Calculated properties

DFT (PBEsol) predicts that randomly placed Cu atoms on Mo sites in Mo (Im-3m) (6.0 per 100 lattice sites) has a ρ of 10.4 g cm⁻³ and a volume change relative to the perfect crystal with the same number of lattice sites (uncertainty at least 0.5 percentage points) of -1.2 %.
rev-vdW-DF2 gives solid Os(C10H16)(cod) (C10H16 has SMILES C=C[CH-]CCC(C)=C([CH2-])C) (molecular crystal, space group Pbca, 8 formula units per primitive cell, hypothetical packing copied from the Ru analogue) a ρ of 1.955 g cm⁻³, a lattice constant along the shortest cell axis of 8.791 Å, a second largest of the lattice parameters a, b and c of 14.131 Å and a maximum cell length of 23.781 Å.
r²SCAN+rVV10 gives Li and Ga co-doped wurtzite ZnO (16.7% and 16.7% of cation sites, respectively) (stress-free, one quasi-random Zn32Li8Ga8O48 cell) a mass density of 5.278 g cm⁻³, an effective polar phonon wavenumber perpendicular to c of 391 cm-1 and an effective polar phonon frequency for E ∥ c of 378 cm-1.
r²SCAN+rVV10 gives wurtzite GaN with Mg on 16.7% of the cation sites and Sn on 16.7% of the cation sites (stress-free, one quasi-random Ga32Mg8Sn8N48 cell) a mass density of 5.776 g cm⁻³, an effective polar phonon wavenumber perpendicular to c of 523 cm-1 and an effective polar phonon frequency for E ∥ c of 498 cm-1.
r²SCAN+rVV10 predicts that the tetragonal polymorph of ZrO2 (P42/nmc) with 6.25% of its cation sites taken by Ge and 6.25% by Ti (stress-free, one quasi-random Zr28Ge2Ti2O64 cell) has a mass density of 5.939 g cm⁻³ and an effective frequency of the polar phonons of 224 cm-1.
r²SCAN+rVV10 predicts that Hf0.75Zr0.25O2 with the monoclinic P21/c structure and 6.25% cationic substitution by Ge (stress-free, one quasi-random Hf23Zr7Ge2O64 cell) has a mass density of 8.944 g cm⁻³ and an effective frequency of the polar phonons of 343 cm-1.
r²SCAN+rVV10 gives polar orthorhombic HfO2 whose cation sites are 12.5% Y and 6.25% Ge, with 3.12% of the O sites vacant to compensate (stress-free, one quasi-random Hf26Y4Ge2O62 cell) a mass density of 9.439 g cm⁻³ and an effective frequency of the polar phonons of 285 cm-1.
rev-vdW-DF2 gives solid Y(thd)3(C7H10N2) (C7H10N2 has SMILES CN(C)c1ccncc1) (molecular crystal, space group P21, 2 formula units per primitive cell, hypothetical packing copied from the Tb analogue) a ρ of 1.229 g cm⁻³ and a lattice parameter along the unique axis of 18.766 Å.